DFT results

compound  space group  case  theory  remark  E_f [eV]
Mg2Sc3Ag  P4/mmm  neutral Mg vacancy, 24-atom cell, from the pure elements  SevenNet-l3i5 (machine-learned potential)  -  1.17
MgHfPt14  P4/mmm  neutral Pt vacancy (site 5 of 5), 32-atom cell, from the pure elements  r²SCAN  -  1.32
LiPdH  P4/mmm  neutral H vacancy, 48-atom cell, from the pure elements  SevenNet-0 (machine-learned potential)  -  0.03
ordered Sn0.1Si0.9  I-4, No. 82  neutral silicon on the tin site, supercell size: 40 atoms, chemical potential limit: Sn-rich  vdW-DF-C09  doubtful: it includes the strain energy of another functional's geometry  -0.42
MgCrPd6  P4/mmm, No. 123  neutral vacancy on the magnesium sublattice, pure-element reservoirs, 32-atom supercell  PET-OMat-S (machine-learned potential)  -  3.14
ordered Zr0.5Ti0.5TaSi4  Amm2, No. 38  neutral interstitial hydrogen atom, pure-element reservoirs, 36-atom supercell  r²SCAN  -  1.25
ordered W0.25Mo0.75S0.75Se1.25  Cm, No. 8  neutral sulfur on the molybdenum site (next to 2 S and 4 Se), pure-element reservoirs, 24-atom supercell  vdW-DF-cx  doubtful: it includes the strain energy of another functional's geometry  4.78
Rb2PbTe2  Ibam, No. 72  neutral vacancy on the rubidium sublattice, pure-element reservoirs, 30-atom supercell  MACE-MPA-0+D3(BJ) (machine-learned potential)  doubtful: it relaxed to a cell whose proportions differ from the given one's by over 8%  2.02
ordered Cd0.6Zn0.4Se0.8Te0.2  Cm, No. 8  neutral selenium on the cadmium site (site 2 of 3), pure-element reservoirs, 30-atom supercell  PET-OMAD-S (machine-learned potential)  -  2.51
Sc5As3  P63/mcm  neutral Sc vacancy (8-fold site), 48-atom cell, Sc-rich  PET-OMAD-S (machine-learned potential)  -  1.22
SrPbCdO2Cl2  Cm, No. 8  neutral vacancy on the cadmium sublattice, pure-element reservoirs, 28-atom supercell  GGA-PBEsol  doubtful  4.35
MgCu2SnTe4  P-42m, No. 111  neutral vacancy on the copper sublattice, pure-element reservoirs, 32-atom supercell  GGA-PBEsol  -  0.51
Au3Cu7Ga4  P-1, No. 2  neutral vacancy on the gallium sublattice (next to 3 Au and 7 Cu), pure-element reservoirs, 28-atom supercell  r2SCAN+rVV10  doubtful: it includes the strain energy of another functional's geometry  1.20
Pt2PdAl  Fmmm, No. 69  neutral aluminum on the platinum site (12-fold site), pure-element reservoirs, 32-atom supercell  PET-OMAD-S (machine-learned potential)  doubtful  -1.37
Ti5GaSi2  I4/mcm, No. 140  neutral gallium on the titanium site (11-fold site), pure-element reservoirs, 32-atom supercell  PET-OMat-S (machine-learned potential)  -  1.19
Zn3InAlSe6  R3, No. 146  neutral vacancy on the zinc sublattice, pure-element reservoirs, 33-atom supercell  r2SCAN+D3(BJ)  -  2.60